DFT results

formula, space group, system, theory, result
monoclinic BaCaGeS4, "P21/m, No. 11", -3% uniaxial strain along [100], DFT (r2SCAN), maximum first-shell bond length around calcium 2.950 Å; average strain perpendicular to the loading direction 0.790 %
orthorhombic BaCaPb, "Pnma, No. 62", -0.5% biaxial strain in the (100) plane, DFT (r2SCAN), maximum first-shell bond length around calcium 3.319 Å; lattice strain Δd/d0 of the (100) planes 0.319 %
orthorhombic CaVO3, Pnma, at 4 GPa, DFT (r2SCAN), maximum first-shell bond length around calcium 2.601 Å; volumetric change -1.915 %
monoclinic ordered Ba0.5Ca1.5SnSb2, "C2, No. 5", at 2 GPa, DFT (r2SCAN), maximum first-shell bond length around calcium 3.469 Å; volumetric change -4.271 %
Ca2MoO5, C2, -0.75% biaxial strain in the (001) plane, hybrid DFT (HSE06), maximum first-shell bond length around calcium 2.630 Å; lattice strain Δd/d0 of the (001) planes 0.509 %
monoclinic ordered Ba0.25Ca0.75GeO3, "Pm, No. 6", -1.2% biaxial strain in the (100) plane, DFT (PBEsol), maximum first-shell bond length around calcium 2.664 Å; lattice strain Δd/d0 of the (100) planes 0.762 %
CaGa4O7, C2/c, +0.8% uniaxial strain along [100], DFT (r2SCAN), maximum first-shell bond length around calcium 2.371 Å; average strain perpendicular to the loading direction -0.252 %
CaMgMo2N6, P1, -, DFT (r2SCAN), maximum first-shell bond length around calcium 2.644 Å
monoclinic Ca2N3PSnTi, "Pm, No. 6", +2.4% biaxial strain in the (001) plane, hybrid DFT (HSE06), maximum first-shell bond length around calcium 2.833 Å
CaSc2O4, Pnma, +3% uniaxial strain along [010], DFT (r2SCAN), maximum first-shell bond length around calcium 2.646 Å; average strain perpendicular to the loading direction -0.739 %
monoclinic Ca2GeS4, "P21/m, No. 11", +2.4% uniaxial strain along [001], hybrid DFT (HSE06), maximum first-shell bond length around calcium 3.016 Å; average strain perpendicular to the loading direction -0.619 %
Ca2La2Pd2CuAg, Cm, at 1 GPa, DFT (r2SCAN), maximum first-shell bond length around calcium 3.159 Å; volumetric change -1.836 %
orthorhombic CaCuO2, "Cmmm, No. 65", at 4 GPa, DFT (r2SCAN), maximum first-shell bond length around calcium 2.503 Å; volumetric change -3.022 %
orthorhombic Ca2CuO3, "Immm, No. 71", at 5 GPa, DFT (r2SCAN), maximum first-shell bond length around calcium 2.462 Å; volumetric change -3.773 %
triclinic CaGeO7SiZr, "P1, No. 1", -, hybrid DFT (HSE06), maximum first-shell bond length around calcium 2.692 Å
monoclinic ordered Sr0.5Ca0.5PdAl2Si, "C2, No. 5", +1.2% biaxial strain in the (100) plane, DFT (r2SCAN), maximum first-shell bond length around calcium 3.617 Å; lattice strain Δd/d0 of the (100) planes -1.095 %